BaNiO2(100) slab in Cmcm, no. 63, 14.1 Å thick film by GAM -> E_vac − EF 3.08 eV
YFeGe in I4/mmm, (100) surface, 8.0 Å film by GGA-PBEsol -> E_vac − EF 3.65 eV
4H-silver(11-20) slab, 5.7 Å thick film by GGA-PBEsol -> E_vac − EF 4.26 eV [observed: Ag (Fm-3m): work function 4.7 eV (mean of literature values)]
La3Zn2(101) slab in I4/mmm, no. 139, 3.7 Å thick film by GGA-PBEsol -> E_vac − EF 2.88 eV
half-Heusler BiGdPd(110) slab, 11.8 Å thick film by r²SCAN -> E_vac − EF 3.63 eV
Ni4P2Ta(001) slab in P4_2/mnm, no. 136, 3.5 Å thick film by GGA-PBEsol -> E_vac − EF 4.83 eV
HfPtSe8Sn2, substitutional antimony on the tin site (site 2 of 2) in a sheet, 1 of 6 replaced by GGA-PBEsol -> E_vac − EF 5.30 eV
Pt2CuIn4 in R-3m, (10-11) surface, 7.4 Å film by r²SCAN -> E_vac − EF 4.15 eV
Ni5Al in Pmmn, (010) surface, 11.1 Å film by TM -> E_vac − EF 4.56 eV
GeIrSr2(010) slab in Amm2, no. 38, 11.8 Å thick film by GGA-PBEsol -> E_vac − EF 3.05 eV
Pu in Fddd, (100) surface, 9.6 Å film by r²SCAN -> E_vac − EF 3.11 eV
AsPdY(100) slab in Pnma, no. 62, 10.4 Å thick film by GGA-PBEsol -> E_vac − EF 2.56 eV
Pt2RuSc3(10-10) slab in P-3m1, no. 164, 15.8 Å thick film by r²SCAN -> E_vac − EF 3.55 eV
La2Cu2Ga in P4/mbm, (101) surface, 5.2 Å film by HSE -> E_vac − EF 2.54 eV
AgAuBaMg(11-20) slab in R3m, no. 160, 9.5 Å thick film by r2SCAN+SOC -> E_vac − EF 3.14 eV
Cr2ZrS4 in C2/m, (001) surface, 10.8 Å film by BEEF-vdW -> E_vac − EF 4.69 eV